Computed values

## CrSiSe2F (P4/mmm)
DFT-r2SCAN results
average volume per atom: 17.6 Å^3/atom

## ScIrPtIn (I-4m2)
DFT-r2SCAN results
average volume per atom: 16.9 Å^3/atom

## Pm3OSF5 (Pm)
DFT-r2SCAN results
average volume per atom: 15.2 Å^3/atom

## Y2Ni2GaAl (Pm)
DFT-r2SCAN results
average volume per atom: 17.8 Å^3/atom

## Y6Ge3Se2S (C2/m)
DFT-r2SCAN results
average volume per atom: 24.6 Å^3/atom

## Na4IrO5 (I4)
DFT-r2SCAN results
average volume per atom: 12.2 Å^3/atom

## MgCm2IrO6 (P2_1/c)
DFT-r2SCAN results
average volume per atom: 12.0 Å^3/atom

## Hf4AgAuN2 (Amm2)
DFT-r2SCAN results
average volume per atom: 15.5 Å^3/atom

## Pt7InSi2 (I4/mmm)
DFT-r2SCAN results
average volume per atom: 15.7 Å^3/atom

## MnV4Se8 (F-43m)
DFT-r2SCAN results
average volume per atom: 21.2 Å^3/atom

## AgPaS3 (Pmc21)
DFT-r2SCAN results
average volume per atom: 21.9 Å^3/atom

## Mg15Ti (P-6m2)
DFT-r2SCAN results
average volume per atom: 22.2 Å^3/atom

## LaIr2Ga2 (I4/mmm)
DFT-r2SCAN results
average volume per atom: 18.8 Å^3/atom

## YbMnIrGe2 (I-4m2)
DFT-r2SCAN results
average volume per atom: 17.5 Å^3/atom

## PaOCl (R-3m)
r²SCAN+rVV10 results
average volume per atom: 20.6 Å^3/atom

## AgMnSe2 (Pm)
DFT-r2SCAN results
average volume per atom: 22.0 Å^3/atom